{"formula": "KTlO2", "sg": "R-3m", "case": "electrons as charge carriers", "xc": "HSE06 with spin–orbit coupling", "Seebeck coefficient at 900 K and a carrier concentration of 1e+18 cm⁻³ [uV/K]": -495, "Seebeck coefficient at 900 K and a carrier concentration of 1e+19 cm⁻³ [uV/K]": -300, "Seebeck coefficient at 900 K and a carrier concentration of 1e+20 cm⁻³ [uV/K]": -127}